* SnSi3C4 (P-43m, #215), point defect Ga_{Sn}, substitution level 1/4: DFT (PBEsol) lattice parameter along the a axis 4.499 Å, mean distance between the dopant and its 4 nearest neighbours 2.001 Å, ΔV_atom/V_atom -1.608 %
* HfTa2Si6 (C222, #21), point defect Ta_{Hf} (q = 0), 36-site supercell, all Δμ = 0 relative to the elemental phases: SCAN (remark: doubtful: it includes the strain energy of another functional's geometry) ΔE_f 0.29 eV
* Cr3S4-type FeTi2S4(001) slab, film thickness 15.8 Å: DFT (PBE) work function Φ 4.54 eV
* Si4GeC3 (Cm, #8): DFT (PBEsol) average distance between Ge and its 4 nearest neighbours 2.236 Å, average distance between C and its 4 nearest neighbours 1.953 Å
* CoCuAl2 (Pmn21): DFT (PBEsol) average volume per atom 12.3 A^3/atom
* Rb3BrI2 (P4/mmm), (110) surface, 12.1 Å film: RPBE+D3 theoretical lowest direct bandgap 3.484 eV
* Mg2Cl3Br (P-6m2), (11-20) surface, 4.3 Å film: HSE03 theoretical lowest direct bandgap 4.658 eV
* hcp copper, point defect V_{Cu} (q = 0), 36-atom supercell at +2% equibiaxial strain parallel to (0001), pure elements as reservoirs: DFT (PBEsol) ΔE_f 1.21 eV; vs experiment: Cu (fcc, Fm-3m): vacancy formation energy 1.3 eV (labelled unrelaxed)
* HfSnO4(001) slab (P21/c, #14), film thickness 8.0 Å: PBE0@PBE conduction band minimum below the vacuum level 3.38 eV
* ZnSe, (110) film, about 10 Å thick: PBE+D3 conduction band minimum below the vacuum level 3.77 eV
* MoTe2, sheet: DFT (LDA) DOS near E_F (about ±0.4 eV) 0.295 states/eV per atom
* PdCd3 (Pm-3m), neutral Cd interstitial, 32-atom cell: DFT (PBEsol) largest displacement of a host atom 0.542 Å
* ScInGa2O6 (R3, #146), point defect V_{Sc} (q = 0), 40-atom host supercell: DFT (PBEsol) net magnetic moment of the simulation cell (spin only) 2.999 μB, largest on-site spin moment 0.410 μB
* W3MoSe3Te5 (Pm), P substituting for Se (site 1 of 3), 1 in 6: MACE-MPA-0 (machine-learned potential) (remark: doubtful: it includes the strain energy of another functional's geometry) substitution energy 1.11 eV
* Y4BiSbS3 (P-6m2, #187): PET-OMat-S (machine-learned potential) Γ-point frequency of the computational cell's topmost phonon branch 320.9 1/cm, energy relative to the composition-weighted average of Y4Sb2S3 and Y4Bi2S3 in their P-6m2 forms 1.201 meV/atom
* 15R-zinc sulphide(11-20) slab (R3m, #160), film thickness 3.8 Å: HSE06+D4 IP 6.83 eV; vs experiment: ZnS (phase not stated): ionisation energy 7.5 eV (photothreshold)
* Li2TaSbO6 (R3, #146), point defect Mo_{Ta}, substitution level 1/4: DFT (PBEsol) substitution energy 3.90 eV
* Sr6AlInN6 (P-6, #174): PW91 (remark: doubtful) hole effective mass (harmonic mean over directions) 1.612 m_0
* In3PAsSb(010) slab (Cm, #8), film thickness 4.4 Å: DFT (PBE) conduction band minimum below the vacuum level 3.63 eV
* HfTiSi4 (F222, #22), point defect Ta_{Hf}, substitution level 1/6: DFT (r2SCAN) DOS near E_F (about ±0.4 eV) 0.291 states/eV per atom
* Hf4TiS10 (C2/m, #12): DFT (LDA) (remark: doubtful: the gap is so narrow that the bands may be inverted) hole effective mass (harmonic mean over directions) 0.560 m_0
* HfGe2N4 (R3m, #160), point defect V_{Hf} (q = 0) (6-fold site), 28-site supercell, all Δμ = 0 relative to the elemental phases: SevenNet-0 (machine-learned potential) ΔE_f 11.29 eV
* titanium monoselenide(001) slab (Pnma, #62), film thickness 6.2 Å: PET-OMat-S (machine-learned potential) surface formation energy 0.57 J/m2
* WMoN2 (P3m1, #156): DFT (r2SCAN) DOS near E_F (about ±0.4 eV) 0.351 states/eV per atom